{"compound": "AgCu8", "space_group": "P-31m, trigonal", "system": "+1% strain along [1-100], no Poisson relaxation", "method": "WC", "remark": "doubtful: the k-mesh, or the interpolation on it, may be too coarse", "D(E) averaged from about 0.2 eV below to about 0.2 eV above E_F [states/eV per atom]": 0.257}
{"compound": "PtNi2Ga", "space_group": "I-4m2, tetragonal", "system": "at 10 GPa", "method": "MS1", "D(E) averaged from about 0.2 eV below to about 0.2 eV above E_F [states/eV per atom]": 1.248, "average v_F [10⁵ m/s]": 2.265}
{"compound": "Sc2Pb3Ge", "space_group": "Pm, monoclinic", "method": "DFT-PBEsol", "remark": "doubtful: it relaxed to a cell whose proportions differ from the given one's by over 8%", "D(E) averaged from about 0.2 eV below to about 0.2 eV above E_F [states/eV per atom]": 0.548}
{"compound": "SnBiTe3", "space_group": "P21/m, monoclinic", "method": "rev-vdW-DF2", "remark": "doubtful", "D(E) averaged from about 0.2 eV below to about 0.2 eV above E_F [states/eV per atom]": 0.520}
{"compound": "Ru2Ni2Ge3Si", "space_group": "Pm, monoclinic", "method": "DFT-r2SCAN", "D(E) averaged from about 0.2 eV below to about 0.2 eV above E_F [states/eV per atom]": 0.313}
{"compound": "Hg2ZnSb2", "space_group": "P3m1", "method": "DFT (LDA)", "D(E) averaged from about 0.2 eV below to about 0.2 eV above E_F [states/eV per atom]": 0.390}
{"compound": "LiCo2SbSe4", "space_group": "I-42m, tetragonal", "method": "DFT (LDA)", "D(E) averaged from about 0.2 eV below to about 0.2 eV above E_F [states/eV per atom]": 0.869}
{"compound": "Pt7Ni", "space_group": "Fm-3m", "method": "PBEsol+SOC", "D(E) averaged from about 0.2 eV below to about 0.2 eV above E_F [states/eV per atom]": 1.576, "largest on-site spin moment [μB]": 0.748, "maximum absolute local orbital moment [μB]": 0.053}